LiBaSr3Bi3O12 (R-3m)
functional: HSE
formation energy: -1.79 eV atom⁻¹

Zr3Ni4Ge4 (Immm)
functional: r²SCAN
formation energy: -0.77 eV atom⁻¹

HfCrAs (P-62m)
functional: HSE
formation energy: -0.39 eV atom⁻¹

Hf<sub>2</sub>Pt<sub>2</sub>InSb (I-42d)
functional: GGA-PBEsol
formation energy: -0.91 eV atom⁻¹

TaMo<sub>3</sub>C<sub>2</sub>N<sub>2</sub> (P-6m2)
functional: TM
remark: doubtful: it includes the strain energy of another functional's geometry
formation energy: -0.52 eV atom⁻¹

ZrCuGa (Pnma)
functional: LDA
remark: doubtful: it includes the strain energy of another functional's geometry
formation energy: -0.51 eV atom⁻¹

SrS2 (C2/c)
functional: HSE
formation energy: -1.53 eV atom⁻¹

Zr<sub>2</sub>S<sub>3</sub>Se (Pmn2<sub>1</sub>)
functional: r²SCAN+D3(BJ)
formation energy: -1.80 eV atom⁻¹